Calculated properties

When the intermediate in the aqueous cleavage of the Ga-N bond of [Ga(OH)3-NH2]⁻ (a cluster model of GaN in an alkali) by H2O2 (keeping its O-O bond) (3 further explicit waters, etchant at 1 mol/L, a path on which the metal first binds the new group; at this point: with the bond whole and a new group other than water on the metal) is calculated with B3LYP-D4/C-PCM, the Ga–N distance to the leaving group is 2.123 Å.
When B<sub>i</sub> diffusion in α-quartz GeO<sub>2</sub> (path: the lowest for long-range travel, charge +1) is calculated with DFT-PBEsol (remark: not checked against measurements), the lowest eigenvalue of the saddle-point elastic dipole tensor relative to the orientation-averaged ground state (positive for lattice expansion) is -4.2 eV, the intermediate principal value of the saddle-point elastic dipole tensor relative to the orientation-averaged ground state (positive = expansive) is -0.7 eV and the highest principal value of the activation elastic dipole tensor (saddle point minus orientation-averaged ground state, positive for expansion) is 4.8 eV.
We ran HSE06 on r2SCAN geometries on a Ga atom (bonded to 4 O; 2.89 Å from the defect) at an O vacancy (charge 0; the missing O was bonded to 3 In and 1 Ga; nearest metals In at 1.9 Å, In at 2.0 Å, In at 2.5 Å, Ga at 2.5 Å and Ga at 2.9 Å) in non-crystalline InGaZnO<sub>4</sub> (remark: such values missed their lab check; a learned potential made the glass) and found that its ⁷¹Ga quadrupolar coupling constant C_Q is -11.5 MHz.
When the gas-phase dissociative electron attachment e⁻ + GeMe(vinyl) → GeMe⁻ + C2H3 is calculated with r2SCAN-D4//ωB97X-D3(BJ) (remark: not checked against measurements), the 0 K thermochemical threshold energy is 2.03 eV.
We ran DFT-HSE06 on an O atom (bonded to 2 Si at 1.61 to 1.62 Å with an angle of 136°; 5.4 Å into the amorphous SiO2 from the interface) in a stack of SiO<sub>2</sub> on strained Si<sub>0.75</sub>Ge<sub>0.25</sub>(001) lattice-matched in plane to Si (remark: one small model of the interface; the alloy is an ordered stand-in) and found that its oxygen partial atomic charge (IAO scheme, ground state) is -0.92 e.
When an O atom (bonded to 2 In and 1 Ga; 3.13 Å from the defect) at interstitial H (charge +1; as a hydroxyl; nearest metals Ga at 2.3 Å, In at 2.5 Å, In at 2.5 Å, Ga at 2.7 Å and Ga at 2.9 Å) in non-crystalline In-Ga oxide of metal composition In:Ga = 1:2 is calculated with DFT-r2SCAN (remark: such values missed their lab check; a learned potential made the glass; the sign means little, as η is near 1), the ¹⁷O QCC (C_Q) is 4.85 MHz and the η<sub>Q</sub> is 0.93.
When interstitial Ru in Nb2N (space group P-31m) is calculated with PBEsol on r2SCAN geometries (remark: not checked against measurements; a lower, disordered structure isn't counted), the solution energy of Ru relative to bulk Ru is 6.07 eV.
When the gas-phase reaction AsCl2(OEt) → AsCl2 + OEt is calculated with PBE0-D3(BJ), the reactant As-O distance to the leaving group is 1.741 Å, the sum of Wiberg-Mayer bond orders to the leaving ligand is 0.90, the k<sub>rel</sub> (relaxed force constant) of the bond undergoing dissociation is 390 N/m, the sum of Bader atomic charges over the leaving ligand in the reactant is -0.55 e and the unrelaxed electronic dissociation energy is 321 kJ/mol.
When the reaction Ru(chd)(CO)3 → Ru(chd)(CO)2* + CO* (Ru(chd)(CO)3 = tricarbonyl(1,3-cyclohexadiene)ruthenium) at a full inhibitor layer of acetic acid (bound by AcOH → C2H3O2* + ½ H2; 7.6 per nm²) on clean Ru(0001) (cell footprint 1.57 nm², gas pressure set to 10 Pa) is calculated with transition-state theory on r2SCAN+rVV10 (remark: not checked against measurements; a surface atom is drawn up, over an unknown barrier; from a constrained structure, not a true saddle; the inhibitors move aside, over an unknown barrier; the top may be a constrained point on the way into the layer; with estimated vibrations), the base-10 logarithm of the Arrhenius A factor for reaction from the adsorbed precursor state in s⁻¹ at 250 °C is 10.2 and the log10 of the forward rate constant from the adsorbed state (s⁻¹) at 250 °C is -30.3.
We ran DFT-PBEsol on wurtzite GaN co-doped with Zn (12.5% of cation sites) and Hf (12.5% of cation sites) (cell relaxed to zero stress, single Ga<sub>36</sub>Zn<sub>6</sub>Hf<sub>6</sub>N<sub>48</sub> SQS, lowest-energy polarization inversion path found with no imposed uniformity, 48 f.u.) (remark: not checked against measurements) and found that its polarisation switching barrier is 87.0 meV per formula unit.
When a nitrogen-for-oxygen substitution (NO) in B1 MgO (charge 0, spin 1/2, about D3d symmetry, nucleus: Mg with 5 O at 2.07 to 2.12 Å and 1 N at 2.14 Å, 2.14 Å from the atom with the most spin, mean of 6 alike) is calculated with r2SCAN on HSE06 geometries, the ²⁵Mg quadrupolar coupling constant C<sub>Q</sub> is -2.93 MHz and the spin density integrated over the atom's Voronoi cell is 0.009 electrons.
When a cobalt interstitial defect (Co<sub>i</sub>) in monoclinic HfO<sub>2</sub> is calculated with DFT-HSE06 (remark: a lower state may be missing; less sure for a partly filled d or f shell; the host's gap may be too narrow; this method missed its lab check), the (3+/2+) triple donor level above the valence band is 1.03 eV, the (3+/2+) triple donor level below the conduction band is 4.66 eV, the (2+/+) double donor level above the valence band is 3.00 eV, the (2+/+) double donor level below the conduction band is 2.68 eV, the (+/0) donor level above the valence band is 4.63 eV and the (+/0) donor level below the conduction band is 1.05 eV.
When the breaking of the Ga-P bond in a cluster model of GaP, Ga(OH)<sub>2</sub>(H<sub>2</sub>O)-PH<sub>2</sub>, on reaction with OH⁻ in the aqueous phase (6 additional explicit water molecules, 1 M etchant, hydrolysis) is calculated with LC-ωPBE-D3(BJ)/SMD//B3LYP-D4 (remark: this method missed its lab check; includes the metal's uptake of water; the metal may hold too few waters), the free energy of the pre-reaction complex with respect to the isolated reactants at 25 °C is -54.3 kJ/mol, the Gibbs energy of the first transition state relative to the separated reactants (Ga-P breaks, 25 °C) is 30.5 kJ/mol, the Gibbs energy of the intermediate relative to the separated reactants (with the bond broken and no new group other than water on the metal, 25 °C) is 20.5 kJ/mol and the ΔG<sub>PC</sub> relative to isolated reactants (T = 25 °C) is -62.6 kJ/mol.
When an N atom (in C8H24N4Ta; bonded to 2 C and Ta, and to Ru of the surface; one of 2 alike) of reacted Ta(NMe2)5 (split into C8H24N4Ta (on Al and Ru), C2H5N (on Al and Ru) and H (on Ru)) on clean RuAl(110) slab (coverage = 1.00/nm2) is calculated with PBEsol ΔSCF on r2SCAN+rVV10 geometries (remark: not checked against measurements; other products may be lower), the N 1s core-level shift (CLS) referenced to the average of the distinct N sites bonded to 2 C and Ta in a free Ta(NMe2)5 molecule, with the adsorbate-free substrate's work function added is 0.47 eV.
We ran PBE0-D3(BJ)/SMD//B3LYP-D4 on the splitting of the silicon model compound SiH(SiH<sub>3</sub>)<sub>2</sub>-SiH<sub>3</sub> at the Si-Si bond by the HF<sub>2</sub>⁻ anion in water (extra explicit waters: 3, etchant: 1 M, mechanism: associative) (remark: this method missed its lab check) and found that its largest free energy barrier at 25 °C measured from the reactants or any preceding minimum is 121.4 kJ/mol and its log10 k (Eyring, per bond, k in s⁻¹, 25 °C, 1 M etchant) is -8.5.
We ran PBE0-D3(BJ)//ωB97X-D3(BJ) on gaseous Ru(Me-amd)⁻ (quintet, anion of: (N,N'-dimethylacetamidinato)ruthenium) (remark: the triplet is spin-contaminated, so the true gap may differ much) and found that its triplet–quintet electronic energy gap, E(triplet) − E(quintet) is 0.30 eV.
When Pca2_1 HfO<sub>2</sub>:(Al,Ti) with 12.5% Al and 6.25% Ti on the cation sublattice and 3.12% charge-compensating V_O on the O sublattice (zero pressure, single Hf<sub>26</sub>Al<sub>4</sub>Ti<sub>2</sub>O<sub>62</sub> SQS realization, uniform (no nucleation or domain walls) switching via Pbcm with through-plane O displacement past the cations) is calculated with HSE06 on r2SCAN+rVV10 geometries (remark: the polar phase is strongly distorted), the calculated electronic band gap (at the transition state) is 4.5 eV.
When wurtzite Al0.75Sc0.25N with In on 2.08% of the cation sites (stress-free, one quasi-random Al35Sc12InN48 cell) is calculated with DFT (LDA), the static k value perpendicular to the c-axis at fixed strain is 9.48 and the c-axis static dielectric constant, strain-clamped is 12.51.
We ran r2SCAN+rVV10//rev-vdW-DF2 on atomic O adsorbed on Mo(110) precovered with 2.9 (CH3)3CN per nm² (1.75 nm² cell) (remark: the same calculation in rev-vdW-DF2 missed its lab check on clean surfaces) and found that its reaction energy of formation from gaseous H<sub>2</sub>O and gaseous H<sub>2</sub> is -2.02 eV.
When the elementary step O<sub>2</sub>* → 2O* on Rh(111) in the presence of 6.0 CO* per nm² (cell cross-section 1.01 nm^2) is calculated with rev-vdW-DF2 (remark: not checked against measurements), the energy change of the surface reaction, each species adsorbed on its own is -2.31 eV.
We ran PBE0-D3(BJ)/SMD//B3LYP-D4 on the aqueous cleavage of the Si-O bond of Si(OSiH3)2F-OSiH3 (a cluster model of SiO2) by water (helped by HF) (3 further explicit waters, etchant at 1 mol/L, associative path) (remark: this method missed its lab check; the change with temperature is unreliable) and found that its log10 k (Eyring, per bond, k in s⁻¹, 80 °C, 1 M etchant) is 0.7.
We ran scalar-relativistic LDA on a two-atom system of uncharged N and Co in free space (energies in the center-of-mass system, collision at zero impact parameter, lowest state found) (remark: not checked against measurements) and found that its internuclear separation at closest approach for E = 1 eV is 1.153 Å, its internuclear separation at closest approach for E = 3 eV is 1.115 Å, its internuclear separation at closest approach for E = 10 eV is 1.024 Å, its internuclear separation at closest approach for E = 30 eV is 0.883 Å, its internuclear separation at closest approach for E = 100 eV is 0.697 Å and its internuclear separation at closest approach for E = 300 eV is 0.534 Å.
We ran harmonic transition-state theory on optB88-vdW//rev-vdW-DF2 on Hf(HN(CH<sub>3</sub>)<sub>2</sub>)(NH<sub>2</sub>)* → Hf(NH<sub>2</sub>)* + HN(CH<sub>3</sub>)<sub>2</sub>* over the Hf/N-terminated HfN (100) surface (remark: the same calculation in rev-vdW-DF2 missed its lab check on barriers; the program warned about an electronic state; no saddle, as the path falls straight to the products) and found that its 200 °C forward rate constant, log10(k/s⁻¹) is 4.2, its 300 °C forward rate constant, log10(k/s⁻¹) is 5.5, its 400 °C forward rate constant, log10(k/s⁻¹) is 6.4 and its log10 of the reverse reaction rate per site in s⁻¹ at unit coverages and 300 °C is 6.8.
When the band of the symmetric C-H stretch of CH3 bonded to Si (3 modes per cell) at the reacting site after the step O-H* + SiMe3(NMe2) → O-SiMe3* + HNMe2 on dried amorphous SiO2, with strained, exposed Si and 1.4 free OH per nm² (1.5 nm² cell) is calculated with rev-vdW-DF2 (remark: such values missed their lab check in r2SCAN+rVV10; one small patch, and a learned potential made the glass; the product may have lower forms), the mean harmonic wavenumber weighted by IR intensity is 2936 cm⁻¹.